Calculations on the splitting of molecularly adsorbed P2 into 2 P adatoms on the Si-terminated (112) facet of tetragonal-phase MoSi2 with rev-vdW-DF2 (remark: the surface itself rearranges) yield a P-P distance in the transition state (breaking bond) of 2.78 Å, a magnitude of the transition state's imaginary frequency (rigid slab) of 129 cm-1, a net Bader charge on the adsorbate in the transition state of -1.60 e and a zero-point correction to the forward barrier of -0.02 eV.